Relaxed structures from a DFT study of the aqueous cleavage of the Sn-O bond of Sn(OH)3-OSn(OH)3 (a cluster model of SnO2) by water (helped by NH3); 3 further explicit waters, hydrolysis

They can include metastable forms and fragments. Learned potentials proposed many of the starting structures.

The products' complex (17 H, 1 N, 11 O and 2 Sn atoms, singlet), relaxed in B3LYP-D4 in a continuum of water:
31
pbc="F F F"
O 0.302 -1.524 -0.238
Sn 1.459 -0.741 -1.703
O 3.045 -2.019 -1.536
O 2.45 0.449 -3.028
O 2.436 0.504 -0.11
Sn -0.714 1.136 2.05
O 1.122 1.941 1.57
O -2.529 0.155 2.175
O -1.334 1.75 0.208
O -0.98 2.407 3.578
N -2.407 -1.469 -0.128
O 0.347 -0.557 2.383
O 0.328 -1.779 -3.051
O 0.005 0.945 -1.83
H -0.228 -1.245 2.756
H 2.795 -2.802 -1.021
H 3.207 -0.033 -3.396
H 1.035 2.847 1.236
H -2.62 -0.34 3.004
H -2.275 1.557 0.068
H 0.506 -1.203 0.669
H 1.887 1.093 0.526
H -2.838 -0.993 -0.927
H -2.803 -2.411 -0.049
H -1.353 -1.52 -0.261
H -2.593 -0.924 0.749
H -0.513 1.246 -1.002
H -1.855 2.28 3.979
H 3.123 1.074 -0.492
H 0.607 -1.569 -3.955
H 0.387 1.744 -2.227

The reactants' complex (17 H, 1 N, 11 O and 2 Sn atoms, singlet), relaxed in B3LYP-D4 in a continuum of water:
31
pbc="F F F"
O -1.643 -0.522 2.1
Sn -1.928 -0.599 0.059
O -3.123 -2.258 0.084
O -3.388 0.822 0.169
O -0.384 0.88 0.026
Sn 1.593 1.13 0.836
O 2.29 1.335 -1.09
O 0.559 0.576 2.736
O 1.163 3.089 1.188
O 3.323 1.41 1.874
N 0.961 -0.459 -2.722
O 1.863 -0.91 0.634
O -1.701 -0.537 -1.991
O -0.292 -2.106 0.087
H -1.782 -1.389 2.511
H -4.054 -1.988 0.089
H -3.671 1.079 -0.722
H 2.226 2.257 -1.385
H 0.371 1.351 3.291
H 0.255 3.29 0.915
H 1.062 -0.22 -3.713
H -2.217 -1.242 -2.412
H -0.064 -0.506 -2.467
H 1.391 -1.376 -2.563
H 1.458 0.262 -2.129
H 2.252 -1.292 1.436
H 3.865 0.606 1.855
H -0.348 0.119 2.545
H -0.465 1.42 -0.775
H 0.621 -1.662 0.299
H -0.192 -2.559 -0.766
